Task: estimate the G0W0@ωB97X-D3(BJ)//ωB97X-D3(BJ) result for gaseous MoEtCl (name: chloro(ethyl)molybdenum) (remark: not checked against measurements).
Answer: BE of occupied level 7 (levels counted from the highest, degeneracies grouped) 11.3 eV, BE of occupied level 8 (levels counted from the highest, degeneracies grouped) 11.8 eV, BE of occupied level 9 (levels counted from the highest, degeneracies grouped) 13.4 eV, BE of occupied level 10 (levels counted from the highest, degeneracies grouped) 14.2 eV, BE of occupied level 11 (levels counted from the highest, degeneracies grouped) 15.7 eV and BE of occupied level 12 (levels counted from the highest, degeneracies grouped) 16.3 eV

Q: What does HSE06 give for interstitial F in α-quartz GeO2 [P3121] (remark: a lower state may be missing; this method missed its lab check on levels)?
A: The PL band maximum ħω_max for radiative capture of a CBM electron in charge state 0 is 1.29 eV.

Q: What does HSE06 give for a Si dangling bond (backed by two Si and one O) with added SH near the interface of SiO2 on Si0.75Ge0.25(001) strained to Si (distance from interface 2 into the Si0.75Ge0.25: 0.8 Å) (remark: one site in one model)?
A: The net spin moment, q = 0 is 0.00 μ_B.

Q: What does DD-RSH-CAM give for a substitutional Ti atom in elemental silicon (Si) (remark: less sure for a partly filled d or f shell; this method missed its lab check)?
A: The charge-state transition level (0/-) referenced to the VBM is 0.88 eV and the charge-state transition level (0/-) under the CBM is 0.20 eV.
In experiments on Si (Fd-3m), the defect level above the valence band is 0.26 eV (for Ti, acceptor) and the defect level below the conduction band is 0.09 eV (single crystal, for Ti, acceptor, -/0, DLTS).

Q: What does G0W0@ωB97X-D3(BJ)//ωB97X-D3(BJ) give for gaseous TaCl4(OtBu) (name: (tert-butoxo)tetrachlorotantalum) (remark: not checked against measurements)?
A: The BE of occupied level 1 (levels counted from the highest, degeneracies grouped) is 10.7 eV, the BE of occupied level 2 (levels counted from the highest, degeneracies grouped) is 11.0 eV, the BE of occupied level 3 (levels counted from the highest, degeneracies grouped) is 11.3 eV, the BE of occupied level 4 (levels counted from the highest, degeneracies grouped) is 11.3 eV, the BE of occupied level 5 (levels counted from the highest, degeneracies grouped) is 11.7 eV and the BE of occupied level 6 (levels counted from the highest, degeneracies grouped) is 12.5 eV.

Task: estimate the HSE06 result for a complex of a C-for-O substitution and a F-for-O substitution in bixbyite diindium trioxide [Ia-3, no. 206] (charge 0, spin 1/2, about C1 symmetry, nucleus: O with 4 In at 2.14 to 2.33 Å, 2.79 Å from the atom with the most spin) (remark: this charge is never the stable one).
Answer: isotropic ¹⁷O hyperfine constant A_iso -43.9 MHz, ¹⁷O dipolar hyperfine coupling T (A∥ = a_iso + 2T) -15.6 MHz, ¹⁷O NQCC 2.49 MHz, η 0.15, Voronoi spin population of the atom 0.092 electrons and local s-channel spin population (PAW-sphere projection) 0.006 electrons

Task: estimate the transition-state theory on r²SCAN+rVV10 result for a single Al adatom on Au(100) (remark: this method missed its lab check on barriers; a lower route may have been missed; the prefactor is assumed, and may be tenfold off).
Answer: adatom-surface atom exchange rate per path at 25 °C 9.2e+10 s⁻¹ and adatom-surface atom exchange rate per path at 100 °C 2.2e+11 s⁻¹

Task: estimate the r2SCAN result for an In atom (bonded to 4 O and 1 H; to 6 O without the defect; 1.77 Å from the defect) at an O vacancy holding one H (charge -1; as H on metal; the missing O was bonded to 3 In and 2 Zn; nearest metals In at 1.8 Å, Zn at 2.1 Å, In at 2.3 Å, In at 2.8 Å and Zn at 2.9 Å) in indium zinc oxide (amorphous, 1 In per 2 Zn) (remark: not checked against measurements; a learned potential made the glass; it may ionize in a larger cell; metals trap two of the electrons, and in HSE06 such forms are almost never as stable as charge +1; without the cell's charged background, about 0.2 eV higher per unit of positive charge; with the core hole its sign may differ).
Answer: initial-state ΔBE(In 1s) vs. the In mean in the defect-free film 0.89 eV and In 1s binding energy shift in the initial-state approximation, relative to the same atom without the defect 0.99 eV

Q: What does HSE06 give for a Ru-for-Bi substitution in ferroelectric strontium bismuth tantalum oxide?
A: The minimum stable charge state is -1 e.

Q: What does detailed balance with unit sticking on optB88-vdW//rev-vdW-DF2 give for CH3CHCH2 on the Sc/Si-terminated ScSi(010) surface (c < a < b setting) (remark: the same calculation in rev-vdW-DF2 missed its lab check on binding energies)?
A: The log10 of the desorption rate constant in s⁻¹ at 200 °C is 7.9, the log10 of the desorption rate constant in s⁻¹ at 300 °C is 9.5 and the log10 of the desorption rate constant in s⁻¹ at 400 °C is 10.6.

Task: estimate the rev-vdW-DF2 result for Ru(dmbd)(CO)3 adsorbed on Ru(10-15) (dmbd: 2,3-dimethylbutadiene) (remark: this method missed its lab check).
Answer: E_ads (negative if bound) -4.85 eV and formation energy ΔEf with respect to solid ruthenium and gaseous CH4, H2O and H2 6.35 eV

Q: What does r²SCAN ΔSCF on r²SCAN+rVV10 geometries give for a surface O atom (bonded to H and 3 La; 0.5 Å above the adsorbate-free surface's top heavy atom) beside reacted HF (split into F (on La) and H (on O)) on La2O3(0001) (hexagonal phase, clean surface) (θ = 0.83 nm⁻²) (remark: its lab check passed, but had no case like this; other products may be lower; a little less sure, as it converged slowly)?
A: The EB(O 1s) (adsorbate-free surface E_vac = 0, calibrated to one experimental line) is 535.87 eV.

Task: estimate the optB88-vdW on rev-vdW-DF2 geometries result for an ordered monolayer of the amine C10H6F17N (R-NH2 → RNH2*, R = 1H,1H,2H,2H-perfluorodecyl) on clean Pd(111) (remark: not checked against measurements; r2SCAN+rVV10's magnetism here may be an artefact; a small difference, which magnifies errors).
Answer: ΔE_rxn per additional molecule for a coverage change from 2.54 to 3.05 nm⁻² (exothermic if negative) -1.7 eV and ΔE_rxn per additional molecule for a coverage change from 3.05 to 3.81 nm⁻² (exothermic if negative) -2.1 eV

Q: What does HSE06-D3(BJ)//r²SCAN+rVV10 give for the reaction O-Si(SiCl3)Cl2* + glycol → O-Si(SiCl3)Cl(OCH2CH2OH)* + HCl (co-reactant's ligand exchange; following O-H* + Si2Cl6 → O-Si(SiCl3)Cl2* + HCl; the grafted Si is bonded to one O of the surface; SiCl3 = trichlorosilyl) on α-cristobalite SiO2(101) with a single-silanol density of 4.9 nm⁻² (cell area 1.63 nm²) (remark: not checked against measurements)?
A: The reactant adsorption energy (negative if bound) is -1.00 eV, the reaction energy from separated reactants to separated products is -0.29 eV, the reaction energy from separated reactants to separated products at the most favorable site found is -0.61 eV, the energy change on going from infinitely separated reactants to surface-bound products, before any desorb is -0.83 eV and the desorption energy E_des of the gaseous product is 0.53 eV.

Task: estimate the PBE0-D3(BJ) on r²SCAN+rVV10 geometries result for the reaction As-As + HF → As-F + H-As of one molecule with one As-As bond in As2Se3 glass (at one 2.57 Å bond picked for a low product, with the attacked As bonded to 2 Se and 1 As, and the leaving As to 2 Se and 1 As at angles of 97° and 98° to the bond) (remark: a learned potential made the glass; a higher saddle may lie on the way).
Answer: calculated electronic gap of the cell at k = 0 in the transition state (TS) 2.52 eV

Task: estimate the r2SCAN result for Ge-doped ZnO (P63mc, 2.08% of Zn sites substituted, 8.8×10²⁰ cm⁻³) (ordered doping, neutral 3m-symmetry centers, lattice parameters constrained to undoped r2SCAN values, excluding spin-orbit coupling) (remark: not checked against measurements).
Answer: electron Fermi energy (EF − Ec) with the donors replaced by host atoms and their electrons compensated by jellium 1.481 eV